Calculated properties

With r²SCAN+rVV10, we obtain for the reaction C4H9S* + H2 → BuSH + H* at a full inhibitor layer of butanethiol (bound by BuSH + OH* → C4H9S* + H2O; 4.1 per nm²) on amorphous MoO3 with 4.1 OH/nm² (model of the native oxide on Mo) (1.46 nm² cell) (remark: one patch of a glass that a learned potential made) a q_B(reacting S, TS) from Bader charge analysis of -0.45 e.